First-principles data

An O atom (bonded to 2 Ga and 1 Zn; 2.74 Å from the defect) at an O vacancy (charge 0; the missing O was bonded to 2 In and 2 Zn; nearest metals In at 2.1 Å, In at 2.1 Å, Zn at 2.5 Å, Zn at 2.6 Å and Ga at 3.7 Å) in amorphous InGaZnO4 of low density (5.24 g/cm³) was studied in r²SCAN (remark: such values missed their lab check; a learned potential made the glass; includes a lasting rearrangement of the glass; the sign means little, as η is near 1), where its quadrupole coupling C_Q of ¹⁷O equals -3.87 MHz and its field-gradient asymmetry η equals 0.94.